Simulation summary

Formula; Space group; Case; Theory; Remark; Result; experimental value
TcPt3O6; Cmmm; -; r2SCAN; -; density of states within about 0.2 eV of the Fermi energy 0.323 states/eV per atom; -
ZnGaInO4; R3m, #160; -; BLYP; -; theoretical E_g (direct) 1.371 eV; ZnGaInO4 (R-3m): band gap 3.5 eV (single crystal)
MnLaBaO4; I4mm, #107; -; optB88-vdW; -; total magnetic moment per atom 0.57 μ_B/atom; -
Ag2Cu2Rh3; Amm2, #38; -; PBEsol; -; "density of states within about 0.4 eV of the Fermi energy 0.959 states/eV per atom; spin polarization around the Fermi energy -3.72 %; maximum atom-resolved spin moment 0.249 μB; ΔE vs. Cmcm order -11.44 meV per atom"; -
MgTi3Ir2NiIn2; Amm2; -; mBEEF; doubtful: it includes the strain energy of another functional's geometry; E_f -0.51 eV per atom; -
TiAl2BaO6; R32, #155; -; WC; -; electron effective mass m* 0.98 mₑ; -
Al3ZnPt4Y2; P-4m2, #115; -; PBEsol; -; E_f -1.03 eV per atom; -
SnZn3O; Pm-3m, #221; -; OFR2; -; density of states within about 0.2 eV of the Fermi energy 0.395 states/eV per atom; -
Ag2GeTe3; Cmc21, #36; -4.5% biaxial strain in the (100) plane; r2SCAN; -; "E(ε) − E(0) 24.16 meV per atom; average in-plane stress (σ_xx + σ_yy)/2 (tensile > 0) -2.352 GPa"; -
NaCs2NF6; Fm-3m, #225; at 9 GPa; PBEsol; -; electron effective mass m* 1.43 mₑ; -
OsCl2F6; R-3; -; r2SCAN; -; total magnetic moment per atom 0.22 μ_B/atom; -
MoTa3N2; P3m1, #156; -3% biaxial strain in the (0001) plane; optB88-vdW; -; density of states within about 0.2 eV of the Fermi energy 0.510 states/eV per atom; -
C22H24S4; P-1, #2; -; r2SCAN+rVV10; doubtful; electron effective mass m* 6.28 mₑ; -
V2P; I4/mcm, #140; -; PBEsol; -; theoretical band gap 0.00 eV; -
Mg2B3; C2/m, #12; -; HSE06; -; density of states within about 0.2 eV of the Fermi energy 0.241 states/eV per atom; -
In3Pd4Co; P2/m, #10; +1.6% biaxial strain in the (001) plane; PBEsol+DMFT; -; "maximum long-time d-shell magnetic moment in the paramagnetic phase 1.444 μB; maximum equal-time d-shell moment 1.762 μB; ratio of the quasiparticle effective mass to the band mass 4.769"; -